Simulation summary

* U2Ir2Ga (space group P4/mbm): DFT (r2SCAN) near-Fermi-level density of states (DOS, window half-width ≈ 0.2 eV) 1.137 states/eV per atom, spin polarisation near the Fermi level 42.47 %, largest atomic spin magnetic moment 1.754 Bohr magnetons
* AgPdSn$_{6}$ (space group R-3): r2SCAN+rVV10 near-Fermi-level density of states (DOS, window half-width ≈ 0.2 eV) 0.413 states/eV per atom
* CoNi3GeSi3 (space group R3): DFT (LDA) near-Fermi-level density of states (DOS, window half-width ≈ 0.2 eV) 0.372 states/eV per atom
* Ir$_{4}$P$_{3}$Sr (space group P4/mmm): LDA (VWN) near-Fermi-level density of states (DOS, window half-width ≈ 0.2 eV) 0.367 states/eV per atom
* Al$_{3}$Hf$_{3}$PdRh$_{2}$ (space group P-62m), -3% (0001) biaxial strain, out-of-plane dimension fixed: DFT (r2SCAN) near-Fermi-level density of states (DOS, window half-width ≈ 0.2 eV) 0.393 states/eV per atom, mean in-plane normal stress in the tension-positive convention -12.43 GPa
* LaSi$_{2}$Zn (space group P2$_{1}$/m), [100] axis strained uniaxially by -0.75%: DFT (r2SCAN) near-Fermi-level density of states (DOS, window half-width ≈ 0.2 eV) 0.328 states/eV per atom, elastic strain energy 0.298 meV atom⁻¹, σ (uniaxial, tension positive) -0.541 GPa
* Cr$_{5}$V$_{3}$ (space group P4/mmm): DFT-PBEsol near-Fermi-level density of states (DOS, window half-width ≈ 0.2 eV) 0.610 states/eV per atom
* NbSTi (space group P4/nmm): rev-vdW-DF2 near-Fermi-level density of states (DOS, window half-width ≈ 0.2 eV) 0.599 states/eV per atom
* CdFe$_{5}$ (space group Cmmm): DFT (r2SCAN) near-Fermi-level density of states (DOS, window half-width ≈ 0.2 eV) 0.564 states/eV per atom, spin polarisation near the Fermi level -48.12 %, largest atomic spin magnetic moment 2.844 Bohr magnetons
* AgBiNi$_{3}$Sb$_{2}$ (space group Cm), [001] axis strained uniaxially by -1.5%: DFT-PBEsol near-Fermi-level density of states (DOS, window half-width ≈ 0.2 eV) 0.441 states/eV per atom, elastic strain energy 1.394 meV atom⁻¹, σ (uniaxial, tension positive) -1.779 GPa
* AlLiNiSc (space group F-43m): BEEF-vdW near-Fermi-level density of states (DOS, window half-width ≈ 0.2 eV) 0.933 states/eV per atom, average v$_{F}$ 2.559 10⁵ m/s, VRH shear modulus G 51.50 GPa, E$_{VRH}$ 129.4 GPa, single-crystal elastic constant C11 142.9 GPa, single-crystal elastic constant C12 61.27 GPa
* BaPb$_{6}$Zn (space group P4/mmm): DFT (LDA) near-Fermi-level density of states (DOS, window half-width ≈ 0.2 eV) 0.416 states/eV per atom
* Fe$_{3}$NiSi$_{4}$ (space group R3), P = 5 GPa: LAK near-Fermi-level density of states (DOS, window half-width ≈ 0.2 eV) 0.297 states/eV per atom, spin polarisation near the Fermi level -56.74 %, largest atomic spin magnetic moment 0.820 Bohr magnetons
* LaV2B2 (space group I4/mmm): DFT-PBEsol near-Fermi-level density of states (DOS, window half-width ≈ 0.2 eV) 0.956 states/eV per atom
* Mo$_{4}$NiTi$_{5}$ (space group P4/mmm): DFT-PBEsol near-Fermi-level density of states (DOS, window half-width ≈ 0.2 eV) 1.250 states/eV per atom
* D022 niobium trialuminide, +1% equibiaxial strain in (110): v2-sregTM near-Fermi-level density of states (DOS, window half-width ≈ 0.2 eV) 0.164 states/eV per atom, average v$_{F}$ 2.856 10⁵ m/s
* Cr$_{5}$Pb (space group Cmmm): BLYP near-Fermi-level density of states (DOS, window half-width ≈ 0.2 eV) 0.640 states/eV per atom
* Ga$_{4}$ScTa$_{2}$ (space group I4/mmm), keeping the ScV$_{2}$Ga$_{4}$ lattice: DFT-PBEsol near-Fermi-level density of states (DOS, window half-width ≈ 0.2 eV) 0.386 states/eV per atom, VRH shear modulus G 113.4 GPa, E$_{VRH}$ 289.8 GPa, single-crystal elastic constant C11 320.4 GPa, single-crystal elastic constant C12 183.0 GPa, single-crystal elastic constant C13 140.4 GPa
* GaNi$_{3}$ (space group I4/mmm), [110] axis strained uniaxially by -1.5%: HISS near-Fermi-level density of states (DOS, window half-width ≈ 0.2 eV) 0.401 states/eV per atom, average v$_{F}$ 5.484 10⁵ m/s, elastic strain energy 1.083 meV atom⁻¹, σ (uniaxial, tension positive) -2.044 GPa
* CoFe$_{4}$Pt$_{3}$ (space group P4/mmm): BEEF-vdW near-Fermi-level density of states (DOS, window half-width ≈ 0.2 eV) 0.767 states/eV per atom, spin polarisation near the Fermi level -55.46 %, largest atomic spin magnetic moment 2.904 Bohr magnetons
* NbZrW2C4 (space group P2/m): AM05 near-Fermi-level density of states (DOS, window half-width ≈ 0.2 eV) 0.356 states/eV per atom
* PtSn$_{4}$ (space group Ccce), [100] axis strained uniaxially by +1%: rVV10 near-Fermi-level density of states (DOS, window half-width ≈ 0.2 eV) 0.321 states/eV per atom
* AlFe$_{2}$GaIr$_{4}$ (space group P4/mmm): r2SCAN+rVV10 near-Fermi-level density of states (DOS, window half-width ≈ 0.2 eV) 0.577 states/eV per atom, spin polarisation near the Fermi level -66.84 %, VRH shear modulus G 93.14 GPa, E$_{VRH}$ 249.3 GPa, single-crystal elastic constant C11 421.4 GPa, single-crystal elastic constant C12 131.5 GPa
* delta-TaN (space group Fm-3m), at 2.5 GPa: DFT (r2SCAN) near-Fermi-level density of states (DOS, window half-width ≈ 0.2 eV) 0.396 states/eV per atom, average v$_{F}$ 10.24 10⁵ m/s